bare Al(111), ordered monolayer of the phosphonic acid C18H39O3P (R-PO(OH)2 → RPO3H* + ½ H2, R = octadecyl), 4.84 molecules per nm², 1 per cell / BEEF-vdW on rev-vdW-DF2 geometries (remark: this kind of calculation missed its lab check; such changes were mostly too negative; a thicker slab binds a little more weakly) / coating-induced work function change -2.03 eV
bare ZrN(100), ordered monolayer of the amine C18H39N (R-NH2 → RNH2*, R = octadecyl), 3.18 molecules per nm², 1 per cell / r2SCAN+rVV10 on rev-vdW-DF2 geometries (remark: this kind of calculation missed its lab check; such changes were mostly too negative) / coating-induced work function change -1.01 eV
bare tetragonal SrTiO3(001), TiO2-ended, ordered monolayer of the carboxylic acid C7H6O2 (R-COOH → RCOO* + H*, R = phenyl, H* on a surface anion), 2.2 molecules per square nanometre, with 2 in the computational cell / BEEF-vdW on rev-vdW-DF2 geometries (remark: this kind of calculation missed its lab check; such changes were mostly too negative) / ΔWF upon coating (vacuum-level offset, band bending not included) -1.12 eV
bare Cu(111), ordered monolayer of the carboxylic acid C8H8O2 (R-COOH → RCOO* + ½ H2, R = benzyl), 3.64 molecules per nm², 1 per cell / rev-vdW-DF2 (remark: this kind of calculation missed its lab check; such changes were mostly too negative) / coating-induced work function change -0.65 eV
bare NiAl(110), ordered monolayer of the phosphonic acid C18H39O3P (R-PO(OH)2 → RPO3* + H2, R = octadecyl), 4.33 molecules per nm², 1 per cell / rev-vdW-DF2 (remark: this kind of calculation missed its lab check; such changes were mostly too negative) / coating-induced work function change -2.02 eV
bare Pd(111), ordered monolayer of the amine C6H7N (R-NH2 → RNH2*, R = phenyl), 3.81 molecules per nm², 2 per cell / optB88-vdW on rev-vdW-DF2 geometries (remark: this kind of calculation missed its lab check; r2SCAN+rVV10's magnetism here may be an artefact; such changes were mostly too negative; noisy by about 0.05 eV) / coating-induced work function change -2.13 eV
clean nickel (111) surface, ordered monolayer of the thiol C6H6S (R-SH → RS* + ½ H2, R = phenyl), 4.81 molecules per square nanometre, with 2 in the computational cell / r2SCAN+rVV10 on rev-vdW-DF2 geometries (remark: this kind of calculation missed its lab check; such changes were mostly too negative) / coating-induced work function change -1.80 eV
adsorbate-free α-Al2O3(1-102), ordered monolayer of the phosphonic acid C8H19O3P (R-PO(OH)2 → RPO3H* + H*, R = octyl, H* on a surface anion), 2.74 molecules per square nanometre, with 2 in the computational cell / optB88-vdW on rev-vdW-DF2 geometries (remark: this kind of calculation missed its lab check; such changes were mostly too negative; protons moved, so the layer isn't quite the equation's product) / ΔWF upon coating (vacuum-level offset, band bending not included) -0.26 eV
bare hexagonal La2O3(0001), ordered monolayer of the carboxylic acid C5H10O2 (R-COOH → RCOO* + H*, R = butyl, H* on a surface anion), 2.99 molecules per nm², 2 per cell / rev-vdW-DF2 (remark: this kind of calculation missed its lab check; such changes were mostly too negative; includes a rearrangement of the surface) / ΔWF upon coating (vacuum-level offset, band bending not included) -0.91 eV
H-terminated Si(111) (one H per surface Si atom), ordered monolayer of the alkene C9H10 (Si-H* + R-CH=CH2 → Si-CH2CH2R*, R = benzyl), 5.21 molecules per square nanometre, with 2 in the computational cell / r2SCAN+rVV10 on rev-vdW-DF2 geometries (remark: this kind of calculation missed its lab check; such changes were mostly too negative) / ΔWF upon coating (vacuum-level offset, band bending not included) -0.75 eV
pristine Cu2O(111), ordered monolayer of the carboxylic acid C8H8O2 (R-COOH → RCOO* + H*, R = benzyl, H* on a surface anion), 3.23 molecules per square nanometre, with 1 in the computational cell / rev-vdW-DF2 (remark: this kind of calculation missed its lab check; such changes were mostly too negative; a non-stoichiometric surface may be more stable; protons moved, so the layer isn't quite the equation's product; includes a rearrangement of the surface) / ΔWF upon coating (vacuum-level offset, band bending not included) -1.14 eV
bare Mo(110), ordered monolayer of the phosphonic acid C7H9O3P (R-PO(OH)2 → RPO3H* + ½ H2, R = benzyl), 4.09 molecules per nm², 2 per cell / BEEF-vdW on rev-vdW-DF2 geometries (remark: this kind of calculation missed its lab check; such changes were mostly too negative) / coating-induced work function change -1.66 eV
clean rhenium (0001) surface, ordered monolayer of the carboxylic acid C5H10O2 (R-COOH → RCOO* + ½ H2, R = butyl), 4.36 molecules per square nanometre, with 2 in the computational cell / rev-vdW-DF2 (remark: this kind of calculation missed its lab check; such changes were mostly too negative) / coating-induced work function change -1.55 eV
bare wurtzite ZnO(10-10), ordered monolayer of the carboxylic acid C9H18O2 (R-COOH → RCOO* + H*, R = octyl, H* on a surface anion), 2.98 molecules per nm², 1 per cell / optB88-vdW on rev-vdW-DF2 geometries (remark: this kind of calculation missed its lab check; such changes were mostly too negative) / ΔWF upon coating (vacuum-level offset, band bending not included) -0.78 eV
bare Ta(110), ordered monolayer of the phosphonic acid C11H25O3P (R-PO(OH)2 → RPO3H* + ½ H2, R = undecyl), 5.21 molecules per nm², 2 per cell / rev-vdW-DF2 (remark: this kind of calculation missed its lab check; such changes were mostly too negative) / coating-induced work function change -2.79 eV
bare Co(0001), ordered monolayer of the alkyne C8H6 (R-C≡CH → RCC* + ½ H2, R = phenyl), 3.17 molecules per nm², 1 per cell / BEEF-vdW on rev-vdW-DF2 geometries (remark: this kind of calculation missed its lab check; such changes were mostly too negative) / coating-induced work function change -1.04 eV
clean ruthenium (0001) surface, ordered monolayer of the phosphonic acid C6H6F9O3P (R-PO(OH)2 → RPO3H* + ½ H2, R = 1H,1H,2H,2H-perfluorohexyl), 2.27 molecules per square nanometre, with 1 in the computational cell / rev-vdW-DF2 (remark: this kind of calculation missed its lab check; such changes were mostly too negative) / coating-induced work function change -1.72 eV
pristine GaN(10-10), ordered monolayer of the phosphonic acid C11H25O3P (R-PO(OH)2 → RPO3H* + H*, R = undecyl, H* on a surface anion), 2.43 molecules per square nanometre, with 2 in the computational cell / r2SCAN+rVV10 on rev-vdW-DF2 geometries (remark: this kind of calculation missed its lab check; such changes were mostly too negative; protons moved, so the layer isn't quite the equation's product) / ΔWF upon coating (vacuum-level offset, band bending not included) 0.62 eV
clean tungsten (110) surface, ordered monolayer of the sulfonic acid C18H38O3S (R-SO3H → RSO3* + ½ H2, R = octadecyl), 4.72 molecules per square nanometre, with 1 in the computational cell / optB88-vdW on rev-vdW-DF2 geometries (remark: this kind of calculation missed its lab check; such changes were mostly too negative; noisy by about 0.05 eV; its size may be too small, as electrons may leak into the layer) / coating-induced work function change -3.42 eV
β-Si3N4(0001) (6.0 OH/nm², 6.0 NH/nm²), ordered monolayer of the silanetriol C7H10O3Si (O-H* + R-Si(OH)3 → O-Si(OH)2R* + H2O, R = benzyl), 4 molecules per square nanometre, with 2 in the computational cell / BEEF-vdW on rev-vdW-DF2 geometries (remark: this kind of calculation missed its lab check; such changes were mostly too negative; the silanes aren't cross-linked) / ΔWF upon coating (vacuum-level offset, band bending not included) -1.16 eV
bare Ag(111), ordered monolayer of the carboxylic acid C13H10O2 (R-COOH → RCOO* + ½ H2, R = biphenyl-4-yl), 3.47 molecules per nm², 1 per cell / r2SCAN+rVV10 on rev-vdW-DF2 geometries (remark: this kind of calculation missed its lab check; such changes were mostly too negative) / coating-induced work function change -0.33 eV
pristine RuAl(110), ordered monolayer of the carboxylic acid C12H22O2 (R-COOH → RCOO* + ½ H2, R = undec-10-enyl), 3.19 molecules per square nanometre, with 2 in the computational cell / optB88-vdW on rev-vdW-DF2 geometries (remark: this kind of calculation missed its lab check; r2SCAN+rVV10's magnetism here may be an artefact; such changes were mostly too negative; noisy by about 0.05 eV) / coating-induced work function change -0.77 eV
clean rhodium (111) surface, ordered monolayer of the alcohol C18H38O (R-OH → RO* + ½ H2, R = octadecyl), 5.36 molecules per square nanometre, with 1 in the computational cell / BEEF-vdW on rev-vdW-DF2 geometries (remark: this kind of calculation missed its lab check; such changes were mostly too negative) / coating-induced work function change -1.46 eV
pristine TiC(100), ordered monolayer of the phosphonic acid C8H19O3P (R-PO(OH)2 → RPO3H* + ½ H2, R = octyl), 3.57 molecules per square nanometre, with 1 in the computational cell / optB88-vdW on rev-vdW-DF2 geometries (remark: this kind of calculation missed its lab check; such changes were mostly too negative; noisy by about 0.05 eV) / coating-induced work function change -0.16 eV
adsorbate-free β-phase Mo2N(001), ordered monolayer of the amine C6H7N (R-NH2 → RNH2*, R = phenyl), 3.69 molecules per square nanometre, with 2 in the computational cell / optB88-vdW on rev-vdW-DF2 geometries (remark: this kind of calculation missed its lab check; r2SCAN+rVV10's magnetism here may be an artefact; such changes were mostly too negative; noisy by about 0.05 eV; a ring has leant over, and binds through its carbons) / coating-induced work function change -1.33 eV
clean iridium (111) surface, ordered monolayer of the carboxylic acid C7H6O2 (R-COOH → RCOO* + ½ H2, R = phenyl), 4.49 molecules per square nanometre, with 2 in the computational cell / r2SCAN+rVV10 on rev-vdW-DF2 geometries (remark: this kind of calculation missed its lab check; such changes were mostly too negative) / coating-induced work function change -2.35 eV
pristine AlN(10-10), ordered monolayer of the thiol C12H10S (R-SH → RS* + H*, R = biphenyl-4-yl, H* on a surface anion), 2.59 molecules per square nanometre, with 2 in the computational cell / BEEF-vdW on rev-vdW-DF2 geometries (remark: this kind of calculation missed its lab check; such changes were mostly too negative) / ΔWF upon coating (vacuum-level offset, band bending not included) -0.41 eV
bare monoclinic HfO2(001), ordered monolayer of the phosphonic acid C6H6F9O3P (R-PO(OH)2 → RPO3H* + H*, R = 1H,1H,2H,2H-perfluorohexyl, H* on a surface anion), 1.9 molecules per nm², 1 per cell / r2SCAN+rVV10 on rev-vdW-DF2 geometries (remark: this kind of calculation missed its lab check; such changes were mostly too negative; the surface may rebuild to a lower form; protons moved, so the layer isn't quite the equation's product; includes a rearrangement of the surface) / ΔWF upon coating (vacuum-level offset, band bending not included) -1.02 eV
bare Pt(111), ordered monolayer of the sulfonic acid C6H6O3S (R-SO3H → RSO3* + ½ H2, R = phenyl), 4.28 molecules per nm², 2 per cell / optB88-vdW on rev-vdW-DF2 geometries (remark: this kind of calculation missed its lab check; such changes were mostly too negative; noisy by about 0.05 eV; includes a rearrangement of the surface) / coating-induced work function change -2.80 eV
adsorbate-free rutile-type TiO2(110), ordered monolayer of C6H6O (R-OH → RO* + H*, R = phenyl, H* on a surface anion), 3.49 molecules per square nanometre, with 2 in the computational cell / BEEF-vdW on rev-vdW-DF2 geometries (remark: this kind of calculation missed its lab check; sensitive to the slab's thickness; such changes were mostly too negative) / ΔWF upon coating (vacuum-level offset, band bending not included) -0.98 eV
bare β-Ga2O3(010), ordered monolayer of the carboxylic acid C9H18O2 (R-COOH → RCOO* + H*, R = octyl, H* on a surface anion), 2.91 molecules per nm², 2 per cell / optB88-vdW on rev-vdW-DF2 geometries (remark: this kind of calculation missed its lab check; such changes were mostly too negative) / ΔWF upon coating (vacuum-level offset, band bending not included) -1.54 eV
bare rutile SnO2(110), ordered monolayer of the thiol C11H24S (R-SH → RS* + H*, R = undecyl, H* on a surface anion), 3.11 molecules per nm², 2 per cell / r2SCAN+rVV10 on rev-vdW-DF2 geometries (remark: this kind of calculation missed its lab check; sensitive to the slab's thickness; such changes were mostly too negative) / ΔWF upon coating (vacuum-level offset, band bending not included) -1.38 eV